## B4NP2As (space group No. 8)
evGW0@r²SCAN results
theoretical minimum direct band gap: 1.903 eV